First-principles data

With DD-r2SCAN, we obtain for a $\mathrm{C_{O}}$-$\mathrm{Hf_{Al}}$ pair in corundum (alumina) (in its lowest form at each charge) (remark: not checked against measurements) a lowest principal value of the elastic dipole (positive if it expands the crystal) (charge +1, Fermi level at the valence band top) of 17.9 eV, a middle principal value of the elastic dipole (positive if it expands the crystal) (charge +1, Fermi level at the valence band top) of 24.7 eV and a highest principal value of the elastic dipole (positive if it expands the crystal) (charge +1, Fermi level at the valence band top) of 34.4 eV. Calculations on Mn on Ga's site next to interstitial Be in wurtzite GaN (space group P63mc) (in its lowest form at each charge) with DFT (r2SCAN) (remark: the pair may not be bound; not checked against measurements) yield a lowest principal value of the elastic dipole (positive if it expands the crystal) (charge +3, Fermi level at the valence band top) of 6.1 eV, a middle principal value of the elastic dipole (positive if it expands the crystal) (charge +3, Fermi level at the valence band top) of 10.2 eV and a highest principal value of the elastic dipole (positive if it expands the crystal) (charge +3, Fermi level at the valence band top) of 16.0 eV.